When a shorted capacitor of wurtzite Al0.67Sc0.33N (0001) between Mo(110) electrodes (8 cation planes thick, ordered alloy with zigzag chains of the rarer cation, bcc Mo strained to fit the film, abrupt single-domain model, with Ta in place of the metal of the electrode's first plane at its top interface, polarized toward the top interface, at the interface that the polarization points away from) is calculated with r2SCAN+rVV10 (remark: not checked against measurements), the areal number density of film Sc to electrode Mo contacts is 15.7 per nm², the shortest Sc(film)–Mo(electrode) distance is 2.74 Å and the average Sc–Mo contact length (Sc in the film, Mo in the electrode) is 3.28 Å.